Calculated properties

Calculations on Ti3CoIr2 (P4/mmm, no. 123) with DFT (r2SCAN) yield a states at Fermi level with spin-orbit coupling of 0.70 per eV per atom and a cohesive energy with spin-orbit coupling of 5.98 eV/atom.
Calculations on Y3AgIn3Ge2 (P-62m, no. 189) with DFT (r2SCAN) yield a volume of 23 Å³/atom.
With r²SCAN+rVV10, we obtain for SrSn2Sb (P4/mmm, no. 123) a width of hyperbolic range of 0.00 eV and a mean interband ε2 from 800 to 2500 nm of 54.
With DFT (r2SCAN), we obtain for ScGa6 (P4/nbm) a plasma frequency of 4.64 eV, a rms Fermi velocity of 9.05 ×10⁵ m/s, a resistivity times mean free path of 22.2 ×10⁻¹⁶ Ω m², a lowest plasma frequency of 3.42 eV, a highest plasma frequency of 5.14 eV and a resistivity times mean free path along best axis of 18.6 ×10⁻¹⁶ Ω m².
Calculations on YAg8In3 (P3m1, no. 156) with DFT (r2SCAN) yield a field gradient Vzz (Y) of -1.76 ×10²¹ V/m² and a field gradient's asymmetry (Y) of 0.00.
Calculations on the 121Sb Mössbauer spectrum of Cr2Ti3Sb(PO4)6 (P1, no. 1) with DFT (r2SCAN) yield an isomer shift against InSb (Sb) of -9.69 mm/s, a quadrupole coupling (Sb) of 7.03 mm/s, a field gradient Vzz (Sb) of -16.0 ×10²¹ V/m² and a field gradient's asymmetry (Sb) of 0.30.
Calculations on CaMoO3(SeO3) (P-1, no. 2) with r²SCAN + SOC yield a r2SCAN gap with the coupling of 2.45 eV.
Experimentally, Fe0.2Co0.8 (alloy) has a saturation moment per atom of 1.95 μB. Calculations on FeCo4 (I4/m, no. 87) with DFT (r2SCAN) yield a magnetic moment of 2.1 μB/atom.
With DFT (r2SCAN), we obtain for Zr5Sn3O (P63/mcm, no. 193) a permittivity at 633 nm (ε1) of 6.4 and a permittivity at 633 nm (ε2) of 21.
Calculations on Cs2SnNb6Cl18 (R-3, no. 148) with r²SCAN+rVV10 yield a volume of 25 Å³/atom.
Calculations on CaNiZnGe2 (I-4m2, no. 119) with DFT (r2SCAN) yield a field gradient Vzz (Ge) of 5.39 ×10²¹ V/m², a field gradient's asymmetry (Ge) of 0.40, a quadrupole coupling size (Ge) of 25.5 MHz and a highest NQR line (Ge) of 4.20 MHz.
With r²SCAN + SOC, we obtain for Ca2SnSe3 (P-3m1) a valence spin splitting of 0.00 meV, a valence spin splitting coefficient α of 0.00 eV Å, a conduction spin splitting of 0.00 meV and a conduction spin splitting coefficient α of 0.00 eV Å.